Within r²SCAN+rVV10, Fm-3m CaTe(100) on Aea2 Si2CN4(100) is found to have a work per unit area to separate the interface into two free surfaces of 0.905 J m⁻², a shortest nearest-neighbor distance across the interface of 2.32 Å and an interface dipole potential of -1.09 eV.